We ran r2SCAN+rVV10 on TlTeBrCl6 in P3m1 and found that its volume is 36.7 Å³/atom. We ran r2SCAN on Mn2VSi in Fm-3m and found that its ρ_calc is 7.03 g/cc, its formation energy ΔE_cp relative to the most competing phases is -23 meV/atom, its cohesive energy is 4.35 eV atom⁻¹ and its DOS at E_F is 0.44 per eV per atom.